DFT results

When MgSi₂₃(111) (space group No. 223) (Si-terminated, with Mg and 3 Si beneath) is calculated with r2SCAN meta-GGA, the work function φ is 4.72 eV.
We ran r2SCAN meta-GGA on the (0001) surface of Hf2RhAl3 (space group R-3m) (ending in Hf over Rh) and found that its work function φ is 3.91 eV.
When Zr₂Te(001) (space group No. 62) (Te-terminated, with Zr beneath) is calculated with r2SCAN meta-GGA, the work function φ is 3.50 eV.
We ran r2SCAN meta-GGA on Si-III(100) (Si-terminated, with Si beneath) and found that its work function φ is 4.98 eV. Experiment gives Si (Fd-3m) a work function of 4.85 eV (single crystal, (100) face, n-type).
When Sc₁₁Si₁₀(101) (space group No. 139) (Sc-terminated, with 2 Si beneath) is calculated with r2SCAN meta-GGA, the work function φ is 3.98 eV.
When the (001) surface of Y5Mg4Pd (space group P4/mmm) (ending in Y over Pd) is calculated with r2SCAN meta-GGA, the work function φ is 3.03 eV.
When U₄Al₇Si₅(112) (space group No. 139) (U₄Al₇Si₅-terminated, with U₄Al₇Si₅ beneath) is calculated with r2SCAN meta-GGA, the work function φ is 3.72 eV.
When GeAsTe₂(111) (space group No. 47) (terminated by a half layer of GeTe, with AsTe beneath) is calculated with r2SCAN+rVV10, the work function φ is 4.23 eV.